Simulation summary

At the r2SCAN+SOC level, La2Rh3Hg [R-3m] (remark: doubtful: it includes the strain energy of another functional's geometry) shows a formation enthalpy of -0.64 eV/atom. According to DFT-PBEsol, Cr7NiMo8B8 [Cm] has a formation enthalpy of -0.34 eV/atom. At the DFT-PBEsol level, V3Zn3Al [P63/m] shows a formation enthalpy of -0.06 eV/atom. According to hybrid DFT (HSE06), LaGaAl2O6 [P-1] has a formation enthalpy of -2.92 eV/atom. According to DFT (r2SCAN), Ti2Ge [I4/mcm] has a formation enthalpy of -0.62 eV/atom. At the DFT (r2SCAN) level, FrSeO2F [P21/m] (remark: doubtful: the cell isn't fully relaxed) shows a formation enthalpy of -1.63 eV/atom. At the hybrid DFT (HSE06) level, CoNiCu4 [P3m1] (remark: doubtful: it includes the strain energy of another functional's geometry) shows a formation enthalpy of 0.04 eV/atom. According to DFT-PBEsol, Ru2RhCo2Al5 [Pm] has a formation enthalpy of -0.73 eV/atom. According to DFT (r2SCAN), La5Ga2 [C2/c] (remark: doubtful: it includes the strain energy of another functional's geometry) has a formation enthalpy of -0.37 eV/atom. According to DFT-PBEsol, Li3MoO3F3 [R3] has a formation enthalpy of -2.56 eV/atom. According to PET-OMAD-S (machine-learned potential), Ta2WC3 [I4/mmm] has a formation enthalpy of -0.38 eV/atom. According to DFT (r2SCAN), Mn5B2Ge [I4/mcm] has a formation enthalpy of -0.27 eV/atom. According to hybrid DFT (HSE06), La2Ir2Ni [Immm] (remark: doubtful: it includes the strain energy of another functional's geometry) has a formation enthalpy of -0.62 eV/atom. According to DFT (LDA), V2Cl3Br3 [P-62m] (remark: doubtful: it includes the strain energy of another functional's geometry) has a formation enthalpy of -1.42 eV/atom. At the DFT (r2SCAN) level, Mg2GeO4 [R-3] shows a formation enthalpy of -2.51 eV/atom. According to PET-OMat-S (machine-learned potential), RbUAuTe3 [Cmcm] has a formation enthalpy of -0.74 eV/atom. At the DFT (r2SCAN) level, TaSi2C3 [P3m1] shows a formation enthalpy of 0.51 eV/atom. According to DFT (r2SCAN), Ni2MnFe [C2] (remark: doubtful) has a formation enthalpy of -0.06 eV/atom. According to r2SCAN+rVV10, Fe3CoNi2Ge3 [Amm2] has a formation enthalpy of -0.07 eV/atom. According to DFT-PBEsol, LuAlSi [Cmcm] has a formation enthalpy of -0.64 eV/atom. At the DFT (r2SCAN) level, La8Ir3 [R-3] shows a formation enthalpy of -0.55 eV/atom. According to PET-OMat-S (machine-learned potential), Ti2AgAl3 [Cmmm] has a formation enthalpy of -0.33 eV/atom. At the DFT-PBEsol level, Ba2CaBiO6 [R-3] shows a formation enthalpy of -2.12 eV/atom. At the AM05 level, YSc2InN4 [C2/m] (remark: doubtful: it includes the strain energy of another functional's geometry) shows a formation enthalpy of -1.31 eV/atom.